First-principles data

Crystal  Symmetry  System  experimental value  Theory  Remark  Magnetic moment per atom [μB per atom]
EuPo (europium polonide)  Fm-3m  -  -  WC  -  3.5
FeIn2  Fddd  -  -  DFT-PBEsol  not the ground state  0.6
FePdS2  P-6m2  at 4 GPa  -  DFT-PBEsol  doubtful  0.2
VHfTaSe6  R3  -  -  r2SCAN+D3(BJ)  -  0.2
Ru3CoCu6Al2  Cm  uniaxial [010] strain of +1.5%  -  DFT-HSE06  -  0.3
Np2Rh2In  P4/mbm  -  -  DFT-r2SCAN  -  1.4
L12 FePd3  -  ferromagnetic order  FePd3 (Cu3Au type, Pm-3m): saturation moment per atom = 1 μB (approximate value)  DFT-PBEsol  -  1.1
FeIrAs  P-62m  -  -  DFT-PBEsol  -  0.7
Hf2WV2Se10  P-3m1  -  -  DFT (LDA)  -  0.1
AgBa2Fe2N3  Cc  -  -  DFT-r2SCAN  -  0.0
CoAgCuAl  Pmmm  constrained to the PtAgCuAl lattice  -  DFT-r2SCAN  -  0.4
NiCo4Ge2  R-3m  +1.5% equibiaxial strain in (0001)  -  DFT-r2SCAN  doubtful  0.3
Ni5Ag4  I4/mmm  -  -  DFT-PBEsol  -  0.2
CeAu2Sn2  I4/mmm  -  -  DFT-HSE06  doubtful  0.2
Sc2CrNi9  P4/mmm  -  -  DFT-r2SCAN  -  0.1
Co6InSb  P4/mmm  -  -  HSE12s  -  1.3
VNbTaO6  P42nm  spins antiparallel between neighbouring (001) planes  -  optPBE-vdW  -  0.0
Fe6Cu3PdNi2  P4/mmm  -  -  HISS  -  1.7
Mn4GaAl3  Pmmm  spins ferromagnetic  -  DFT-r2SCAN  -  1.4
Ni3Cd  I4/mmm  spins alternating (100) planes  -  DFT-PBEsol  -  0.0
RuAg2Cu3  P3m1  -  -  vdW-DF-C09  -  0.1
LaScRu2O6  R3  -  -  DFT (LDA)  -  0.1
NiGa2S4 (nickel gallium sulfide)  C2/m  -  -  DFT (LDA)  -  0.0
Ir2Co3PtAl2  Pmmm  -1% equibiaxial strain in (001)  -  DFT-HSE06  -  0.9
Fe6GaAl  P4/mmm  -  -  HSE12s  -  2.2
LaNi2TaO6  R3  -  -  DFT-PBEsol  -  0.0
LiNiI4  P2/m  -  -  DFT-r2SCAN  -  0.2
Sc8Mn3SnN2  Amm2  constrained to the Sc8SnGe3N2 lattice  -  HISS  -  0.6
Ba2FeTaO6 (barium iron tantalate)  P4/mmm  -  -  DFT-r2SCAN  not the ground state; doubtful: the k-mesh, or the interpolation on it, may be too coarse  0.5
Mn2As2O7 (manganese pyroarsenate)  C2/m  ferromagnetic order  -  rSCAN  -  0.9
BaCaRh2O8  C2  -  -  DFT-HSE06  -  0.2
BaLaFeRuO6  I-4  -  -  DFT-PBEsol  -  0.4